crystal  system  theory  result  measured
2H-SiC  -  SevenNet-l3i5 (machine-learned potential)  bulk modulus 216 GPa  SiC (β (cubic), F-43m): bulk modulus = 224 GPa
SnZnSe2  ultrathin sheet, same cell size and shape as SnZnS2  r2SCAN  theoretical smallest direct gap 1.460 eV  -